We ran DFT (r2SCAN) on Sc<sub>2</sub>O(001) (I4<sub>1</sub>/amd) (remark: on (001), with the saddle 0.22 eV below the gas) and found that its barrier to splitting gaseous H2 in r2SCAN is 0 eV.